Simulation summary

| compound | symmetry | system | functional | vacuum work function [eV] | measured |
|---|---|---|---|---|---|
| ZrFe2Si2 | I4/mmm, tetragonal | (116) face | DFT (r2SCAN) | 4.31 | - |
| Tl | P63/mmc, hexagonal | (20-21) face | r2SCAN+rVV10 | 3.73 | Tl (hcp, P63/mmc): work function 3.7 eV |
| LaPd2Ga2 | P4/nmm, tetragonal | (112) face | DFT (r2SCAN) | 3.72 | - |
| Ti5Sb3 | Pnma, orthorhombic | (010) face | r2SCAN+rVV10 | 4.38 | - |